Calculated properties

monoclinic Ge₃SSeTe (Cm) (+2.4% strain along the [001] axis, no transverse cell relaxation) was studied in PBE, where its mean nearest-neighbour distance equals 2.620 Å, its shortest center-to-vertex distance in the S coordination polyhedron equals 2.498 Å and its maximum first-shell bond length around sulfur equals 2.558 Å. Within LDA, orthorhombic SrPbTiSnO₆ (Pmm2) (+3% (001) biaxial strain, out-of-plane dimension fixed) is found to have a mean nearest-neighbour distance of 2.066 Å, a shortest center-to-vertex distance in the Sr coordination polyhedron of 2.652 Å and a maximum first-shell bond length around strontium of 3.052 Å. Within rev-vdW-DF2, orthorhombic boron nitride (Fmm2) (+2% strain along the [010] axis, no transverse cell relaxation) is found to have a mean nearest-neighbour distance of 1.449 Å, a shortest center-to-vertex distance in the N coordination polyhedron of 1.449 Å and a maximum first-shell bond length around nitrogen of 1.449 Å. Within PBEsol, orthorhombic Ag₂CuSn (Pmm2) (shear strain of +4.5% between the [001] and [100] directions) is found to have a mean nearest-neighbour distance of 2.782 Å, a shortest center-to-vertex distance in the Cu coordination polyhedron of 2.748 Å and a maximum first-shell bond length around copper of 2.949 Å. Within PBE, alpha-quartz silicon dioxide (+3% (0001) biaxial strain, out-of-plane dimension fixed) is found to have a mean nearest-neighbour distance of 1.629 Å, a shortest center-to-vertex distance in the O coordination polyhedron of 1.629 Å and a maximum first-shell bond length around oxygen of 1.630 Å. Within PBEsol, AgTlGe2O6 (R-3) (on the lattice of AgInGe2O6) is found to have a mean nearest-neighbour distance of 2.004 Å and an average distance from the Tl site to its 6 nearest neighbors of 2.232 Å. aluminum arsenide (in the GaAs lattice) was studied in PBEsol, where its mean nearest-neighbour distance equals 2.451 Å and its average distance from the Al site to its 4 nearest neighbors equals 2.451 Å. A two-dimensional structure of CrMoO₆ was studied in PBEsol, where its mean nearest-neighbour distance equals 1.700 Å, its thickness t measured between outermost atomic centres equals 6.018 Å, its length of lattice vector a equals 3.533 Å, its b-axis length equals 3.928 Å and its average distance from the Cr site to its 5 nearest neighbors equals 1.823 Å.